BEEF-vdW run on Fe2TlS2 (1 0 0) surface (space group I4/mmm, No. 139), film 7.3 angstroms in thickness finished: work function = 4.5 eV
DFT-HSE06 run on HfRuRhIn (space group F-43m), neutral Rh-on-Hf antisite, 32-atom cell, from the pure elements (remark: doubtful: it includes the strain energy of another functional's geometry) finished: defect formation energy = 3.5 eV
DFT-HSE06 run on ScHf2ZrN4 (space group P2/m, No. 10), Va_Sc (q = 0) defect, 32-atom host supercell, chemical potentials taken from the elemental phases (remark: doubtful: it includes the strain energy of another functional's geometry) finished: defect formation energy = 3.2 eV
vdW-DF3-opt2 run on shcherbinaite (V2O5), (1 0 0) facet, film 7.1 angstroms in thickness finished: ionization potential = 7.9 eV
DFT-HSE06 run on IrCuAl2 (space group Cmme), Zn substituting for Al (14-fold site), 1 in 24 finished: density of states within about 0.4 eV of the Fermi level = 0.039 states/eV per atom
DFT-r2SCAN run on HgP2 (0 0 1) surface (space group P43212, No. 96), film 9.8 angstroms in thickness (remark: doubtful: it includes the strain energy of another functional's geometry) finished: surface energy = 0.4 J/m²
r²SCAN+D3(BJ)-ATM run on BaCaLa2Rh (space group P2/m, No. 10), Cd_Ca defect, 1/6 substitution finished: density of states within about 0.4 eV of the Fermi level = 0.931 states/eV per atom
CAM-B3LYP run on NaLiMgCoF6 (space group R3, No. 146) finished: elastic constant C44 = 41.20 GPa, highest zone-centre vibration of the computed cell = 505.2 cm⁻¹, largest spin moment on one atom = 2.730 μB, energy of mixing from Li2MgCoF6 and Na2MgCoF6 in the R3 structure = 13.90 meV/atom, Poisson's ratio (Hill average) = 0.294, longitudinal speed of sound in a polycrystal = 6.213 km/s
DD-r²SCANH run on 3R-AgInO2, Ta_Ag defect, 1/7 substitution finished: calculated widest gap near the Fermi level = 0.620 eV, calculated gap between filled and empty levels = 0.620 eV, net spin moment of the cell = 2 μB [observed: undoped AgInO2 (α, delafossite, R-3m): band gap = 1.9 eV]
SCAN+rVV10 run on Mg2InAl3O8 (space group C2/m), neutral O vacancy (next to 1 Al), 28-atom cell finished: calculated widest gap near the Fermi level = 2.827 eV, calculated gap between filled and empty levels = 2.827 eV
DFT-PBEsol run on fluorite NpO2 (1 1 0) surface, film 3.8 angstroms in thickness finished: net moment = 1.0 μB per atom
r²SCAN+D3(BJ) run on HfPt2S6 (space group R-3, No. 148) finished: hole mass (harmonic mean over directions) = 1.138 m_e